First-principles data

BLYP+D3(BJ)+SOC gives RbCdIrH6 (space group F-43m) a formation energy of -0.05 eV per atom.